{"formula": "Pd₅Ge", "sg": "R32", "case": "at the lattice parameters of Pd₅Sn", "xc": "PET-OMat-S (machine-learned potential)", "lowest optical phonon at the zone centre (negative if imaginary) [cm⁻¹]": -32.55}